{"formula": "amorphous Al40.5Mg30Si21.5Y8 oxide", "xc": "a learned potential", "dens. [g/cm3]": 2.996, "number density n [atoms/nm³]": 81.09, "average cation coordination": 4.557}
{"formula": "amorphous Si28.6Al11.7O29.9N29.9", "xc": "r2SCAN+rVV10", "remark": "a learned potential made the glass", "dens. [g/cm3]": 2.869, "E-modulus [GPa]": 174, "average cation CN": 4.07, "mean nearest-neighbour bond distance [Å]": 1.740, "E_form [eV/atom]": -2.00}
{"formula": "amorphous Si28.3Y12.7O26N33.1", "xc": "r2SCAN+rVV10", "remark": "a learned potential made the glass", "dens. [g/cm3]": 3.728, "E-modulus [GPa]": 143, "average cation CN": 4.71, "mean nearest-neighbour bond distance [Å]": 1.984, "E_form [eV/atom]": -2.14}
{"formula": "amorphous Na/B-doped SiO2 (10 cation % Na and 8 cation % B)", "xc": "r2SCAN+rVV10", "remark": "a learned potential made the glass", "dens. [g/cm3]": 2.234, "E-modulus [GPa]": 59.2, "average cation CN": 4.05, "mean nearest-neighbour bond distance [Å]": 1.713, "E_form [eV/atom]": -2.89}
{"formula": "amorphous iron-cobalt-boron (54 at.% Fe, 22 at.% Co and 24 at.% B)", "xc": "r²SCAN", "remark": "a learned potential made the glass", "dens. [g/cm3]": 7.555, "average CN": 12.2, "mean nearest-neighbour bond distance [Å]": 2.430, "E_form [eV/atom]": -0.0132}
{"formula": "amorphous Zr oxynitride with 15% N", "xc": "r2SCAN+rVV10", "remark": "a learned potential made the glass", "dens. [g/cm3]": 5.556, "E-modulus [GPa]": 143, "average cation CN": 6.38, "mean nearest-neighbour bond distance [Å]": 2.143, "E_form [eV/atom]": -3.33}
{"formula": "amorphous (Al0.74Sc0.26)2O3", "xc": "a learned potential", "dens. [g/cm3]": 3.197, "number density n [atoms/nm³]": 86.49, "average cation coordination": 4.848}
{"formula": "amorphous germanium-tellurium-selenium-sulfur (32 at.% Ge, 18 at.% Te, 12 at.% Se and 38 at.% S)", "xc": "r2SCAN+rVV10", "remark": "a learned potential made the glass", "dens. [g/cm3]": 3.732, "E-modulus [GPa]": 18.8, "average CN": 2.64, "mean nearest-neighbour bond distance [Å]": 2.361, "E_form [eV/atom]": -0.182}
{"formula": "amorphous tin-germanium-selenium (5 at.% Sn, 20 at.% Ge and 75 at.% Se)", "xc": "r2SCAN+rVV10", "remark": "a learned potential made the glass", "dens. [g/cm3]": 4.353, "E-modulus [GPa]": 15.6, "average CN": 2.51, "mean nearest-neighbour bond distance [Å]": 2.405, "E_form [eV/atom]": -0.155}
{"formula": "amorphous Ta-Al-La-O (cation ratio Ta:Al:La = 44:36:20)", "xc": "a learned potential", "dens. [g/cm3]": 6.132, "number density n [atoms/nm³]": 73.27, "average cation coordination": 5.686}
{"formula": "amorphous As43Sb20Te30Se7", "xc": "r2SCAN+rVV10", "remark": "a learned potential made the glass", "dens. [g/cm3]": 5.503, "E-modulus [GPa]": 23.9, "average CN": 2.67, "mean nearest-neighbour bond distance [Å]": 2.664, "E_form [eV/atom]": 0.0601}
{"formula": "amorphous Al-Hf-Zr-O (cation ratio Al:Hf:Zr = 39:37:24)", "xc": "r2SCAN+rVV10", "remark": "a learned potential made the glass", "dens. [g/cm3]": 6.433, "E-modulus [GPa]": 154, "average cation CN": 5.76, "mean nearest-neighbour bond distance [Å]": 2.022, "E_form [eV/atom]": -3.52}
{"formula": "amorphous Si-K-Na-Ge-O (cation ratio Si:K:Na:Ge = 50:25:15:10)", "xc": "r2SCAN+rVV10", "remark": "a learned potential made the glass", "dens. [g/cm3]": 2.540, "E-modulus [GPa]": 43.8, "average cation CN": 4.84, "mean nearest-neighbour bond distance [Å]": 2.182, "E_form [eV/atom]": -2.63}
{"formula": "amorphous iron-tantalum-boron (73 at.% Fe, 12 at.% Ta and 15 at.% B)", "xc": "r²SCAN", "remark": "a learned potential made the glass", "dens. [g/cm3]": 9.187, "average CN": 12.4, "mean nearest-neighbour bond distance [Å]": 2.551, "E_form [eV/atom]": 0.0542}
{"formula": "amorphous Ge28Sb20Te52", "xc": "r2SCAN+rVV10", "remark": "a learned potential made the glass", "dens. [g/cm3]": 5.691, "E-modulus [GPa]": 24.4, "average CN": 2.91, "mean nearest-neighbour bond distance [Å]": 2.796, "E_form [eV/atom]": 0.0477}
{"formula": "amorphous La-Bi-Hf-Pb-O (cation ratio La:Bi:Hf:Pb = 50:24:21:5)", "xc": "r2SCAN+rVV10", "remark": "a learned potential made the glass", "dens. [g/cm3]": 7.539, "E-modulus [GPa]": 72.4, "average cation CN": 5.95, "mean nearest-neighbour bond distance [Å]": 2.351, "E_form [eV/atom]": -3.06}
{"formula": "amorphous W/Si-doped ZnO (17 cation % W and 5 cation % Si)", "xc": "r2SCAN+rVV10", "remark": "a learned potential made the glass", "dens. [g/cm3]": 5.815, "E-modulus [GPa]": 75.7, "average cation CN": 4.45, "mean nearest-neighbour bond distance [Å]": 1.945, "E_form [eV/atom]": -1.86}
{"formula": "amorphous iron-cobalt-yttrium-boron (62 at.% Fe, 20 at.% Co, 5 at.% Y and 13 at.% B)", "xc": "r²SCAN", "remark": "a learned potential made the glass", "dens. [g/cm3]": 7.357, "average CN": 12.1, "mean nearest-neighbour bond distance [Å]": 2.546, "E_form [eV/atom]": 0.0415}
{"formula": "amorphous germanium-tellurium-selenium (25 at.% Ge, 30 at.% Te and 45 at.% Se)", "xc": "r2SCAN+rVV10", "remark": "a learned potential made the glass", "dens. [g/cm3]": 4.644, "E-modulus [GPa]": 16.2, "average CN": 2.51, "mean nearest-neighbour bond distance [Å]": 2.485, "E_form [eV/atom]": -0.0953}
{"formula": "amorphous Si-B-K-O (cation ratio Si:B:K = 50:30:20)", "xc": "r2SCAN+rVV10", "remark": "a learned potential made the glass", "dens. [g/cm3]": 2.210, "E-modulus [GPa]": 38.1, "average cation CN": 4.35, "mean nearest-neighbour bond distance [Å]": 1.974, "E_form [eV/atom]": -2.76}
{"formula": "amorphous Si59.5Al40.5 oxide", "xc": "a learned potential", "dens. [g/cm3]": 2.397, "number density n [atoms/nm³]": 71.61, "average cation coordination": 4.086}
{"formula": "amorphous iron-cobalt-boron (72 at.% Fe, 15 at.% Co and 13 at.% B)", "xc": "r²SCAN", "remark": "a learned potential made the glass", "dens. [g/cm3]": 7.624, "average CN": 12.4, "mean nearest-neighbour bond distance [Å]": 2.508, "E_form [eV/atom]": 0.0481}
{"formula": "amorphous Zn-Ge-O (cation ratio Zn:Ge = 72:28)", "xc": "r2SCAN+rVV10", "remark": "a learned potential made the glass", "dens. [g/cm3]": 5.120, "E-modulus [GPa]": 80.4, "average cation CN": 4.26, "mean nearest-neighbour bond distance [Å]": 1.929, "E_form [eV/atom]": -1.64}
{"formula": "amorphous tungsten-boron-nitrogen (53 at.% W, 37 at.% B and 10 at.% N)", "xc": "r²SCAN", "remark": "a learned potential made the glass", "dens. [g/cm3]": 14.67, "average CN": 10.1, "mean nearest-neighbour bond distance [Å]": 2.506, "E_form [eV/atom]": 0.0323}
{"formula": "amorphous Zr-La-Nb-O (cation ratio Zr:La:Nb = 54:30:16)", "xc": "r2SCAN+rVV10", "remark": "a learned potential made the glass", "dens. [g/cm3]": 5.604, "E-modulus [GPa]": 112, "average cation CN": 6.62, "mean nearest-neighbour bond distance [Å]": 2.238, "E_form [eV/atom]": -3.57}
{"formula": "amorphous antimony-selenium-sulfur (5 at.% Sb, 50 at.% Se and 45 at.% S)", "xc": "r2SCAN+rVV10", "remark": "a learned potential made the glass", "dens. [g/cm3]": 3.381, "E-modulus [GPa]": 10.6, "average CN": 2.06, "mean nearest-neighbour bond distance [Å]": 2.270, "E_form [eV/atom]": 0.0817}
{"formula": "amorphous germanium-antimony-tellurium-selenium (38 at.% Ge, 16 at.% Sb, 34 at.% Te and 12 at.% Se)", "xc": "r2SCAN+rVV10", "remark": "a learned potential made the glass", "dens. [g/cm3]": 5.524, "E-modulus [GPa]": 30.0, "average CN": 2.99, "mean nearest-neighbour bond distance [Å]": 2.674, "E_form [eV/atom]": 0.0217}
{"formula": "amorphous iron-niobium-chromium-boron (70 at.% Fe, 8 at.% Nb, 6 at.% Cr and 16 at.% B)", "xc": "r²SCAN", "remark": "a learned potential made the glass", "dens. [g/cm3]": 7.486, "average CN": 12.3, "mean nearest-neighbour bond distance [Å]": 2.538, "E_form [eV/atom]": 0.0828}
{"formula": "amorphous Ta52Hf30Au18", "xc": "r²SCAN", "remark": "a learned potential made the glass", "dens. [g/cm3]": 15.64, "average CN": 12.4, "mean nearest-neighbour bond distance [Å]": 3.018, "E_form [eV/atom]": 0.00424}
{"formula": "amorphous Zn-W-Ga-O (cation ratio Zn:W:Ga = 65:20:15)", "xc": "r2SCAN+rVV10", "remark": "a learned potential made the glass", "dens. [g/cm3]": 5.812, "E-modulus [GPa]": 69.5, "average cation CN": 4.42, "mean nearest-neighbour bond distance [Å]": 1.935, "E_form [eV/atom]": -1.84}
{"formula": "amorphous Si50.5Al40.5Ti9 oxide", "xc": "a learned potential", "dens. [g/cm3]": 2.492, "number density n [atoms/nm³]": 72.15, "average cation coordination": 4.177}
{"formula": "amorphous Si57Al30Y13 oxide", "xc": "r2SCAN+rVV10", "remark": "a learned potential made the glass", "dens. [g/cm3]": 2.811, "E-modulus [GPa]": 79.3, "average cation CN": 4.35, "mean nearest-neighbour bond distance [Å]": 1.799, "E_form [eV/atom]": -3.13}